V<sub>2</sub>IrRh (Cmmm) was studied in DFT (PBEsol), where its cell volume per atom equals 13.3 Å³/atom.
TaCo<sub>2</sub> (Fd-3m) (-1.5% (001) biaxial strain) was studied in DFT (PBEsol), where its mass density equals 13.76 g/cm³, its mean nearest-neighbour distance equals 2.449 Å, its shortest Co–X distance (X in the first shell) equals 2.313 Å, its maximum distance from Co to its first-shell neighbors equals 2.348 Å and its (001) out-of-plane strain equals 1.413 %. Experiment gives unstrained TaCo2 (α, MgZn2 type, P63/mmc) a density of 12.73 g/cm³ (X-ray density, X-ray diffraction).
Within HSE06 hybrid DFT, MgAs<sub>2</sub> (Cmce) is found to have a calculated smallest direct gap of 0.476 eV.
Within HSE06 hybrid DFT, InSnCrH<sub>6</sub> (P-6m2) is found to have a density of states within about 0.2 eV of the Fermi energy of 0.057 states/eV per atom, a spin polarisation near the Fermi level of -92.62 % and a max. atomic spin moment m<sub>s</sub> of 0.943 Bohr magnetons.
wurtzite HgTe (P6<sub>3</sub>mc) was studied in r2SCAN meta-GGA, where its mass density equals 7.648 g/cm³, its mean nearest-neighbour distance equals 2.848 Å, its a-axis length equals 4.644 Å, its unit cell dimension c equals 7.629 Å and its mean Te-site bond distance (CN = 4) equals 2.850 Å. When HgTe (F-43m) is measured, the density is 8.079 g/cm³ (single crystal, 290 K).
Within LDA (VWN), IrMn (P4/mmm) (+1% (001) biaxial strain) is found to have a density of states within about 0.4 eV of the Fermi energy of 1.013 states/eV per atom and a max. atomic spin moment m<sub>s</sub> of 1.879 Bohr magnetons.
Within r2SCAN meta-GGA, GeSi<sub>2</sub>O<sub>6</sub> (C222) is found to have a cell volume per atom of 14.5 Å³/atom.
Ba2HfBiO6 (P-1, No. 2) (-1.6% equibiaxial strain in (010)) was studied in DFT (PBEsol), where its calculated band gap E<sub>g</sub> equals 0.00 eV.
Sc<sub>2</sub>AsBi (P4/mmm) was studied in DFT (PBEsol), where its Debye characteristic temperature from elastic data equals 294.0 K.
Within r2SCAN+D3(BJ), β-O (R-3m) is found to have an a-axis length of 3.319 Å and a mass density of 1.531 g/cm³. When it is measured, a = 3.307, c = 11.256 Å (β, rhombohedral, 28 K, hexagonal axes) and the density is 1.495 g/cm³ (β, crystallographic).
Mg<sub>5</sub>AgIn (P4/mmm) was studied in DFT (PBEsol), where its formation energy equals -0.12 eV/atom.
Within LAK, HNiTe<sub>2</sub> (Pmn2<sub>1</sub>) (remark: doubtful: it includes the strain energy of another functional's geometry) is found to have a formation energy of 0.02 eV/atom.
MgFePd6 (P4/mmm) was studied in HSE06 hybrid DFT, where its magnetization M equals 0.61 μB per atom.
Y<sub>5</sub>P (R-3m) was studied in SevenNet-l3i5 (machine-learned potential), where its lowest ω<sub>opt</sub>(Γ) (< 0 if imaginary) equals 38.93 1/cm.
Within DFT (PBEsol), Mg4STe3 (R3m) is found to have a Debye characteristic temperature from elastic data of 202.9 K.
Zr2TiS2Se4 (P3m1) (+1% biaxial strain in the (0001) plane) was studied in r2SCAN+D3(BJ), where its cell volume per atom equals 23.8 Å³/atom.
Within PET-MAD-S 1.6 (machine-learned potential), MgPb<sub>3</sub>S<sub>2</sub>SeTe (I4mm) is found to have a cell volume per atom of 28.3 Å³/atom.
Y3Ru2Pb (P4/mmm) was studied in r2SCAN meta-GGA (remark: without LO-TO splitting), where its top zone-centre optical mode equals 209 1/cm.
Ti<sub>2</sub>Te (P6<sub>3</sub>/mmc) was studied in DFT (PBEsol), where its C<sub>33</sub> equals 226.1 GPa, its C<sub>44</sub> equals 78.03 GPa, its Poisson's ratio (Voigt–Reuss–Hill average) equals 0.252, its polycrystalline longitudinal sound velocity equals 5.409 km/s, its aggregate shear-wave velocity V<sub>S</sub> equals 3.115 km/s and its Debye characteristic temperature from elastic data equals 383.1 K.
TiMoGe (Pnma) (uniaxial strain ∥ [010]: +1%) was studied in r2SCAN meta-GGA, where its cell volume per atom equals 15.9 Å³/atom.
TiNbPtSi<sub>3</sub> (Amm2) was studied in RPA@r2SCAN (remark: doubtful: it includes the strain energy of another functional's geometry), where its formation energy equals -0.44 eV/atom.
Within PET-OMat-S (machine-learned potential), UCuP<sub>2</sub> (I4/mmm) ((001) plane strained biaxially by +4.5%, remaining dimensions unchanged) is found to have a strain energy E<sub>s</sub> of 51.65 meV atom⁻¹ and a mean in-plane stress (negative in compression) of 10.03 GPa.
Within r2SCAN+D4, Al<sub>5</sub>N<sub>3</sub>As<sub>2</sub> (I4/mmm) (remark: doubtful: it includes the strain energy of another functional's geometry) is found to have a formation energy of -0.38 eV/atom.
TlC<sub>4</sub>O<sub>2</sub>F<sub>2</sub> (P-1) was studied in DFT (PBEsol), where its calculated band gap E<sub>g</sub> equals 2.87 eV.